DFT results

Formula	Symmetry	System	Theory	Result
ZrSnSSe₃	Pmn2₁, #31	-	r2SCAN+D3(BJ)	unit-cell parameter a 3.755 Å; unit cell dimension b 6.650 Å; unit-cell edge length c 12.32 Å; density 5.171 g/cm³; nearest-neighbor distance averaged over all atoms 2.612 Å; mean interlayer distance 6.159 Å
PbSnSe₂	R3̄m, #166	-	DFT (r2SCAN)	unit-cell parameter a 4.312 Å; unit-cell edge length c 42.30 Å
B2 CoAl	-	Rh atom occupying a Co lattice site, 1 in every 16 substituted	DFT (r2SCAN)	unit-cell parameter a 2.833 Å; mean dopant–neighbour distance over the 8 closest atoms 2.495 Å; atomic volume change ΔΩ/Ω0 1.261 %
CrMnIrSi	F4̄3m, #216	Ni atom occupying a Si lattice site, 1 in every 8 substituted	DFT (r2SCAN)	unit-cell parameter a 6.013 Å; mean dopant–neighbour distance over the 8 closest atoms 2.643 Å; atomic volume change ΔΩ/Ω0 -1.563 %
Ca₂Ru₃CoB₄	P4̄m2, #115	Cu atom occupying a Ru lattice site (site 3 of 3), 1 in every 12 substituted	DFT (r2SCAN)	unit-cell parameter a 3.850 Å; unit-cell edge length c 9.864 Å; mean dopant–neighbour distance over the 4 closest atoms 2.128 Å; atomic volume change ΔΩ/Ω0 -1.437 %
MgInAlTe₄	I4̄, #82	-	DFT (r2SCAN)	unit-cell parameter a 6.236 Å; unit-cell edge length c 12.34 Å
Cu3AsSe4	I-42m	Be substituting for Cu (site 1 of 2), 1 in 12	DFT (r2SCAN)	unit-cell parameter a 5.550 Å; unit-cell edge length c 11.08 Å; mean dopant–neighbour distance over the 4 closest atoms 2.250 Å; atomic volume change ΔΩ/Ω0 -0.407 %
NiAgCu₂	I4/mmm, #139	-	DFT (r2SCAN)	unit-cell parameter a 3.754 Å; unit-cell edge length c 7.144 Å